{"formula": "Ti₃P", "sg": "No. 86", "xc": "r²SCAN+rVV10//rev-vdW-DF2", "remark": "not checked against measurements", "harmonic formation enthalpy at 298 K relative to solid Ti and black P [eV per atom]": -0.956}
{"formula": "VBr3", "sg": "R-3", "xc": "RPBE//rev-vdW-DF2", "remark": "not checked against measurements; open d shells are described poorly without a U", "harmonic-phonon reaction enthalpy for formation from solid V and Br₂ gas (298 K, 1 bar) [eV per atom]": -0.858}